compound; symmetry; functional; result; experimental value
Ba4Fe2Te4Br5; I4/m, tetragonal; r2SCAN+rVV10; formation energy -1.65 eV/atom; -
trihafnium tetranitride; Cm, monoclinic; PBE; formation energy -1.40 eV/atom; -
PdTc(SO4)3; R-3, rhombohedral; r2SCAN; "highest magnetic moment on any atom 1.68 μB; magnetisation μ_0M 0.00 T; energy of the lowest non-ferromagnetic order relative to the ferromagnetic state -22.4 meV per magnetic atom"; -
strontium silicofluoride; F-43m, cubic; DD-RSH-CAM with spin-orbit coupling; calculated E_gap 15.00 eV; -
iron oxide Fe3O5; P-1, triclinic; r2SCAN+U; atomic volume 10.3 A^3/atom; -
intermetallic Ba2Cd; I4/mmm, tetragonal; r2SCAN+rVV10; "density ρ 4.66 g/cm^3; energy relative to competing phases -10 meV per atom; cohesive energy 2.18 eV/atom; density of states at the Fermi level 1.04 per eV per atom"; -
molybdenum(IV) fluoride; Cmmm, orthorhombic; r2SCAN+U; energy relative to competing phases 80 meV per atom; -
barium ruthenium hydride Ba2RuH6; Fm-3m, cubic; PBE; "density ρ 4.85 g/cm^3; energy relative to competing phases -211 meV per atom; cohesive energy 3.23 eV/atom"; -
intermetallic NpRu2; Fd-3m, cubic; PBE; "density ρ 13.99 g/cm^3; energy relative to competing phases 90 meV per atom; cohesive energy 6.22 eV/atom; density of states at the Fermi level 2.32 per eV per atom"; -
intermetallic GdPd8Bi; P4/m, tetragonal; r2SCAN; calculated E_gap 0.00 eV; -
hafnium germanide Hf2Ge; I4/mcm, tetragonal; r2SCAN; magnetic moment 0.00 μ_B/atom; -
platinum actinium oxide Pt2AcO4; I41/a, tetragonal; PBEsol; calculated E_gap 0.00 eV; -
mercury difluoride; Pnma, orthorhombic; r2SCAN+rVV10; formation energy -1.66 eV/atom; HgF2 (fluorite (C1), Fm-3m): formation enthalpy = -422.6 kJ/mol (298.15 K)
vanadium manganese hydride VMnH4; P4/mmm, tetragonal; r2SCAN; formation energy -0.17 eV/atom; -
intermetallic LaIrAl2; Cmcm, orthorhombic; r2SCAN; "energy relative to competing phases -11 meV per atom; density of states at the Fermi level 0.71 per eV per atom"; -
MnCo; Pm-3m; r2SCAN; "highest magnetic moment on any atom 3.46 μB; magnetisation μ_0M 2.55 T"; -
potassium actinium bromide K3AcBr6; R-3, rhombohedral; the Bethe-Salpeter equation (on r2SCAN's bands); "lowest singlet exciton binding energy from the Bethe–Salpeter equation 1.670 eV; energy offset ΔE of the lowest optically bright exciton from the lowest singlet state 192 meV; total oscillator strength of the lowest bright exciton 0.22 per nm³; oscillator strength f of the lowest-energy bright exciton, maximized over light polarization 0.3 per nm³; singlet–triplet exchange splitting of the lowest exciton 223.4 meV"; -
lithium tetraiodoindate; R3, rhombohedral; PBE; formation energy -0.78 eV/atom; -
intermetallic SrCaAuIn7; P4mm, tetragonal; r2SCAN; atomic volume 27.0 A^3/atom; -
CaFeN; P42/mmc; r2SCAN; atomic volume 15.6 A^3/atom; -
manganese aluminum bromide MnAlBr5; C2/c, monoclinic; r2SCAN+U+rVV10; "density ρ 3.67 g/cm^3; energy relative to competing phases 40 meV per atom"; -
NaLiBa2F6; Cmc21; HSE06; calculated E_gap 8.18 eV; -
Ba4Cr2S4I5; I4/m, tetragonal; r2SCAN+rVV10; formation energy -1.78 eV/atom; -
Ba3CoH5; I4/mcm; r2SCAN; "highest magnetic moment on any atom 0.83 μB; magnetisation μ_0M 0.00 T; energy of the lowest non-ferromagnetic order relative to the ferromagnetic state -25.8 meV per magnetic atom"; -